According to r2SCAN+rVV10, the reaction H2S(g) → S(surface) + H2(g) on bare Rh(100) following sulfur adsorption, 0.9 × 10¹⁴ cm⁻² S added (simulation cell with a 1.15 nm² cross-section parallel to the surface) (remark: this method missed its lab check; its electronic state is in doubt) has an average reaction energy from zero to this coverage of -3.15 eV.